With SOGGA, we obtain for a Hf$_{Ti}$ center in gamma-TiAl (P4/mmm) (substitution level 1/16) a substitutional energy of 0.19 eV.
With r2SCAN meta-GGA, we obtain for La$_{2}$BiTe (R-3m) a ΔE$_{f}$ of -1.60 eV atom⁻¹.